| formula | method | interface energy [J/m²] |
|---|---|---|
| PtSi/Si(100) interface | DFT-r2SCAN | 0.825 |
| PtGe2/SiGe(110) interface | DFT-r2SCAN | 0.584 |
| TiSi2/GaP(110) interface | DFT-r2SCAN | 1.38 |
| Ca/BAs(110) interface | DFT-r2SCAN | -2.79 |